DFT results

B2GP-PLYP-D3(BJ)//ωB97X-D3(BJ) run on the gas-phase dissociation CF3CH2OCF2CHF2 → CF3CH2OCF2 + CHF2, parent molecule: 1,1,2,2-tetrafluoroethyl 2,2,2-trifluoroethyl ether (remark: not checked against measurements) finished: bond strength (BDE, 0 K) = 3.89 eV
PBE0-D3(BJ)//ωB97X-D3(BJ) run on F atom loss from gaseous RhHF2 to form RhHF (remark: not checked against measurements) finished: bond strength (BDE, 0 K) = 3.92 eV
r2SCAN-D4//ωB97X-D3(BJ) run on gas-phase dissociation GaMe(NH3) → Ga(NH3) + CH3 (remark: not checked against measurements) finished: bond strength (BDE, 0 K) = 2.43 eV
ωB97M-V//ωB97X-D3(BJ) run on loss of OH from AlCl(OH) to give AlCl in the gas phase (remark: not checked against measurements) finished: bond strength (BDE, 0 K) = 3.21 eV
r2SCAN-D4//ωB97X-D3(BJ) run on gas-phase dissociation Hf(NMe2)(OH) → Hf(NMe2) + OH (remark: not checked against measurements) finished: bond strength (BDE, 0 K) = 5.41 eV
ωB97M-V//ωB97X-D3(BJ) run on gas-phase dissociation SbPhCl2 → SbCl2 + Ph (remark: not checked against measurements) finished: bond strength (BDE, 0 K) = 2.92 eV
r2SCAN-D4//ωB97X-D3(BJ) run on gas-phase dissociation HfCl2(OtBu) → HfCl(OtBu) + Cl (remark: not checked against measurements; the spin-orbit correction may lower a closed shell slightly too much) finished: bond strength (BDE, 0 K) = 5.44 eV
ωB97M-V//ωB97X-D3(BJ) run on gas-phase dissociation SiH2(OMe) → SiH2 + OCH3 (remark: not checked against measurements) finished: bond strength (BDE, 0 K) = 3.55 eV
ωB97M-V//ωB97X-D3(BJ) run on Cl atom loss from gaseous RuOCl3 to form RuOCl2 (remark: not checked against measurements; a ground state's spin is unsure) finished: bond strength (BDE, 0 K) = 2.15 eV
B2GP-PLYP-D3(BJ)//ωB97X-D3(BJ) run on gas-phase dissociation SiMeF2 → SiMeF + F (remark: not checked against measurements) finished: bond strength (BDE, 0 K) = 5.22 eV
ωB97M-V//ωB97X-D3(BJ) run on La + NH2 dissociation channel of the isolated La(NH2) molecule (remark: not checked against measurements; an atom's spin-orbit lowering may be too small) finished: bond strength (BDE, 0 K) = 4.07 eV
B2GP-PLYP-D3(BJ)//ωB97X-D3(BJ) run on loss of OH from TeO2(OH)2 to give TeO2(OH) in the gas phase (remark: not checked against measurements) finished: bond strength (BDE, 0 K) = 2.79 eV
ωB97M-V//ωB97X-D3(BJ) run on loss of NH3 from Pt(CO)2(NH3) to give Pt(CO)2 in the gas phase (remark: not checked against measurements) finished: bond strength (BDE, 0 K) = 0.45 eV
B2GP-PLYP-D3(BJ)//ωB97X-D3(BJ) run on the gas-phase dissociation SiH2(CF3) → SiH(CF3) + H (remark: not checked against measurements) finished: bond strength (BDE, 0 K) = 2.84 eV
B2GP-PLYP-D3(BJ)//ωB97X-D3(BJ) run on gas-phase dissociation Ti(vinyl)Cl3 → TiCl3 + C2H3 (remark: not checked against measurements) finished: bond strength (BDE, 0 K) = 2.73 eV
B2GP-PLYP-D3(BJ)//ωB97X-D3(BJ) run on the gas-phase dissociation Mo(allyl)(CO) → Mo(CO) + allyl (remark: not checked against measurements; a ground state's spin is unsure; spin-contaminated) finished: bond strength (BDE, 0 K) = 3.36 eV
PBE0-D3(BJ)//ωB97X-D3(BJ) run on the gas-phase dissociation Al(C5Me5)Me2 → AlMe2 + C5Me5 (remark: not checked against measurements) finished: bond strength (BDE, 0 K) = 3.14 eV
B2GP-PLYP-D3(BJ)//ωB97X-D3(BJ) run on gas-phase dissociation BBr3(NCMe) → BBr2(NCMe) + Br, NCMe: acetonitrile (remark: not checked against measurements) finished: bond strength (BDE, 0 K) = 2.96 eV
ωB97M-V//ωB97X-D3(BJ) run on gas-phase dissociation YCl3(NCMe) → YCl3 + MeCN, NCMe: acetonitrile (remark: not checked against measurements) finished: bond strength (BDE, 0 K) = 1.34 eV
CCSD(T)//ωB97X-D3(BJ) run on gas-phase dissociation SiF3(SMe) → SiF3 + SMe (remark: not checked against measurements) finished: bond strength (BDE, 0 K) = 4.03 eV
CCSD(T)//ωB97X-D3(BJ) run on the gas-phase dissociation MoO(NMe2) → MoO + NMe2 (remark: not checked against measurements; some of this molecule's thresholds have a large triples correction) finished: bond strength (BDE, 0 K) = 3.74 eV
CCSD(T)//ωB97X-D3(BJ) run on the gas-phase dissociation ZnH(SiH3) → ZnH + SiH3 (remark: not checked against measurements) finished: bond strength (BDE, 0 K) = 2.99 eV
B2GP-PLYP-D3(BJ)//ωB97X-D3(BJ) run on gas-phase dissociation nPrOH → C2H5 + CH2OH, parent molecule: 1-propanol (remark: not checked against measurements) finished: bond strength (BDE, 0 K) = 3.52 eV
B2GP-PLYP-D3(BJ)//ωB97X-D3(BJ) run on gas-phase dissociation pyridine → C5H4N (SMILES [c]1ccncc1) + H (remark: not checked against measurements) finished: bond strength (BDE, 0 K) = 4.74 eV